DFT results

Au2Ag3Pd3 (P4mm, no. 99); PET-MAD-S 1.6 (machine-learned potential); B_0: 121 GPa
Ni3Os (I4/mmm, no. 139); SevenNet-l3i5 (machine-learned potential); B_0: 331 GPa
W6PtCu (Pm-3, no. 200); EAM (force field); B_0: 268 GPa
ordered CsBr0.5I0.5 (P4/mmm, no. 123); PET-MAD-S 1.6+D3(BJ) (machine-learned potential); B_0: 14 GPa
rock salt TaC; LAK; B_0: 333 GPa [experiment: bulk modulus = 330 GPa]
zinc-blende InSb (F-43m); PET-OMAD-S (machine-learned potential); B_0: 49 GPa [experiment: bulk modulus = 46.6 GPa (293 K)]
CuPt-ordered In0.5Ga0.5Sb; DFT (PBEsol); B_0: 46 GPa
In3Ga3AlAs7 (R3m, no. 160); PET-MAD-S 1.6+D3(BJ) (machine-learned potential); B_0: 62 GPa